With r2SCAN with the coupling to phonons, we obtain for Sc2Cu2Zn15 in R-3m an electronic heat capacity coefficient calculated with r2SCAN, after any correction for spin-orbit interaction of 23.77 mJ/(mol K²).
With r2SCAN with the coupling to phonons, we obtain for ErNi6Si4 in P-6m2 an electronic heat capacity coefficient calculated with r2SCAN, after any correction for spin-orbit interaction of 17.58 mJ/(mol K²).
With r2SCAN with the coupling to phonons, we obtain for Ca5Rh2 in C2/c an electronic heat capacity coefficient calculated with r2SCAN, after any correction for spin-orbit interaction of 9.54 mJ/(mol K²).
Calculations on WRu3 in P-6m2 with Eliashberg theory (on r2SCAN's linear response, with PBEsol's spin-orbit correction) yield an electronic heat capacity coefficient calculated with r2SCAN, after any correction for spin-orbit interaction of 17.99 mJ/(mol K²), a superconducting transition temperature from anisotropic Eliashberg theory in r2SCAN, including any correction for spin-orbit coupling of 8.6 K, a λ of 0.83, a superconducting T<sub>c</sub> within the isotropic approximation to Eliashberg theory of 8.4 K, a r2SCAN Fermi-surface spread of the superconducting gap Δ<sub>k</sub>, including any spin-orbit correction of 27 % and a clean-limit London penetration depth (r2SCAN, with any spin-orbit correction) of 39 nm.